At the HSE06 level, Ni_ad on the Se-terminated surface of free-standing monolayer MoSSe (Janus 2H) (remark: such sites, shapes and spins missed their lab check) shows a z(Ni) − z(outer atomic plane), charge state q = 0 of 1.02 Å and a Bader charge on Ni (q = 0) of 0.16 e. At the HSE06 level, freestanding 2H-WSe2 (monolayer, 4% biaxial tensile strain) with one adsorbed Ni atom (remark: the same atoms are lower as another defect; such sites, shapes and spins missed their lab check) shows a z(Ni) − z(outer atomic plane), charge state q = 0 of 0.91 Å and a Bader charge on Ni (q = 0) of 0.14 e.